Simulation summary

* outdiffusion of oxygen at the Mo$_3$Si(110) surface with Si termination, 4.4 O/nm² adlayer (3 per cell), initial state: weakest-bound atom at its most stable site up to 2.15 Å deep, final state: at its most stable surface site, others adsorbed throughout: RPBE on rescaled rev-vdW-DF2 geometries (remark: not checked against measurements; a host atom moved far off its site; the saddle leads to a state with a displaced host atom) energy barrier for the entire pathway, neglecting zero-point vibrational energy 0.02 eV
* ZrO$_2$ glass, reaction Zr-O + NH3 → Zr-NH2 + H-O of one molecule with one Zr-O bond, at one 2.18 Å bond picked for a low product, with the attacked Zr bonded to 6 O, and the leaving O to 4 Zr at angles of 100°, 103° and 106° to the bond, with the molecule beside it, before it reacts: r2SCAN+rVV10 (remark: a learned potential made the glass; other bonds change too) net atomic charge on the attacked Zr (Bader) 2.65 e, atoms-in-molecules (AIM) net charge of the leaving oxygen -1.34 e, AIM charge on the nitrogen atom from the reactant molecule -1.31 e, Bader charge on the transferred H atom 0.45 e
* formation of [In(C$_2$H$_2$O$_2$S)(H$_2$O)$_4$]⁺ from [In(H$_2$O)$_6$]³⁺ and C$_2$H$_2$O$_2$S²⁻ in aqueous solution with release of 2 H$_2$O, ligand, in any protonation state: thioglycolate: r2SCAN-D4/SMD//B3LYP-D4 with no outer waters (remark: the same calculation in ωB97M-V/SMD missed its lab check; the method's mean absolute error on like measurements is 8.8 log units) log₁₀ K$_{bind}$ (25 °C) 37.7
* gaseous BH(NH3), name: amminehydridoboron: ωB97M-V//ωB97X-D3(BJ) (remark: a ground state's spin is unsure) boron 2p content of the orbital vacated by vertical electron removal 50 %, boron 2s content of the orbital vacated by vertical electron removal 34 %, hydrogen 1s content of the orbital vacated by vertical electron removal 7 %, fraction of the vertically ionized orbital outside the occupied free-atom shells 6 %, RMS radius of the orbital vacated by vertical ionization 1.5 Å
* Br$_2$ on OH/H-terminated Si(100)-(2×1), one of each per dimer, with the OH groups all on one side of the dimer row, coverage 0.85 per nm², reacted: split into 2 × Br (on Si), 1 Br-Br bond opened: r2SCAN+rVV10 (remark: not checked against measurements; other products may be lower) energy of reactive adsorption from the gas phase, negative for exothermic adsorption -2.89 eV
* the gas-phase dissociative ionization e⁻ + FeOBr2 → FeBr2⁺ + O + 2 e⁻: B2GP-PLYP-D3(BJ)//ωB97X-D3(BJ) (remark: not checked against measurements; the double hybrid and the other functionals disagree; spin-contaminated) thermodynamic energy threshold E$_{thr}$ at 0 K 11.25 eV
* the reaction cyclo[CCH(O)CH2CH2CCHCHCH]* → CCHCHCHCCH2CH2CHO* on Rh(111): r2SCAN+rVV10//rev-vdW-DF2 (remark: the same calculation in rev-vdW-DF2 missed its lab check; the slab's lower magnetic state isn't used) activation energy from the adsorbed reactant 0.76 eV
* H$_2$SO$_4$-promoted aqueous-phase hydrolysis of the Si-O linkage in the SiF$_3$-OSi(OH)$_3$ cluster representing SiO$_2$, associative alternative to the most favorable pathway found, 1 M etchant as a preformed complex, 3 added explicit waters: r2SCAN-D4/SMD//B3LYP-D4 (remark: this method missed its lab check; rough, as a constrained structure stands in for a saddle; the vibrations don't confirm a saddle) maximum Gibbs energy rise from the reactants or any minimum to a later transition state at 25 °C 58.5 kJ/mol
* isolated neutral Ne–Ba atom pair, pair potential normalized to the Coulomb repulsion of the bare nuclei, lowest electronic state obtained: scalar-relativistic r2SCAN (remark: not checked against measurements) ratio of the interatomic potential to the unscreened nuclear Coulomb repulsion at 2 Å 0.000555, ratio of the interatomic potential to the unscreened nuclear Coulomb repulsion at 2.2 Å 0.000281, ratio of the interatomic potential to the unscreened nuclear Coulomb repulsion at 2.4 Å 0.000147, ratio of the interatomic potential to the unscreened nuclear Coulomb repulsion at 2.6 Å 8.59e-05, ratio of the interatomic potential to the unscreened nuclear Coulomb repulsion at 2.8 Å 5.94e-05, ratio of the interatomic potential to the unscreened nuclear Coulomb repulsion at 3 Å 4.74e-05
* gas-phase reaction Al(SH)3 → Al(SH)2 + SH: a collision-limit estimate on PBE0-D3(BJ) (remark: not checked against measurements) log10(k∞,max/s⁻¹) at 200 °C -23.7, log10(k∞,max/s⁻¹) at 300 °C -16.5, log10(k∞,max/s⁻¹) at 400 °C -11.4
* H$_2$O adsorbed on the clean Ni(111) surface, non-dissociative adsorption, θ = 1.20 nm⁻²: r2SCAN+rVV10 (remark: this method missed its lab check) E$_{ad}$ (negative values indicate attraction to the surface) -0.59 eV
* hexagonal GaN (P63mc) with Si substituting for 6.25% of the N atoms (2.7×10²¹ cm⁻³), periodically doped with neutral impurities, r2SCAN cell parameters from before doping, excluding SOC: TASK on r2SCAN geometries (remark: not checked against measurements) band velocity relative to the undoped band's (corrected for the array's band folding, valence band, at the level that one hole per dopant would reach) 0.97, percentage of spectral weight left in the unfolded valence band at the level reached if each dopant contributed one hole 55 %, share of the band on Si (valence band, at the level that one hole per dopant would reach) 0.2 %, share of the band on the replaced atom before doping (valence band, at the level that one hole per dopant would reach) 4.8 %